DFT results

non-crystalline In–Ga–Zn oxide with [In]:[Ga]:[Zn] = 3:2:1, In atom (neighbours O at 2.00, 2.03, 2.11 and 2.14 Å; nearest metal In at 3.24 Å; 3.63 Å from the defect) at interstitial H (charge +1; as a hydroxyl; nearest metals Ga at 2.4 Å, Zn at 2.5 Å, Ga at 2.8 Å, Zn at 2.9 Å and Ga at 3.1 Å)
functional: r2SCAN ΔSCF
remark: not checked against measurements; a learned potential made the glass; without the cell's charged background, about 0.2 eV higher per unit of positive charge
ΔEB(In 3d) with respect to the pristine-film In average: 0.17 eV

amorphous InGaZnO4, In atom (with a share of the trapped electrons; neighbours O at 2.15, 2.19, 2.22 and 2.33 Å; nearest metal Ga at 2.68 Å; 4.92 Å from the defect) at an O vacancy holding one H (charge -1; as H on metal; the missing O was bonded to 1 In, 2 Ga and 1 Zn; nearest metals Zn at 1.9 Å, Ga at 1.9 Å, In at 2.5 Å, Ga at 2.9 Å and Ga at 3.1 Å)
functional: r2SCAN ΔSCF
remark: not checked against measurements; a learned potential made the glass; it may ionize in a larger cell; metals trap two of the electrons, and in HSE06 such forms are almost never as stable as charge +1; includes a lasting rearrangement of the glass; without the cell's charged background, about 0.2 eV higher per unit of positive charge
ΔEB(In 3d) with respect to the pristine-film In average: -0.45 eV

amorphous In-Zn mixed oxide with a molar In-to-Zn ratio of 5:1, In atom (neighbours O at 2.07, 2.11, 2.12, 2.12 and 2.17 Å; nearest metal In at 3.17 Å; 1.98 Å from the defect) at an O vacancy (charge +2; the missing O was bonded to 4 In; nearest metals In at 2.0 Å, In at 2.5 Å, In at 2.9 Å, In at 3.0 Å and Zn at 3.2 Å)
functional: HSE06 ΔSCF on r2SCAN geometries
remark: not checked against measurements; a learned potential made the glass; includes a lasting rearrangement of the glass; without the cell's charged background, about 0.2 eV higher per unit of positive charge
ΔEB(In 3d) with respect to the pristine-film In average: 0.08 eV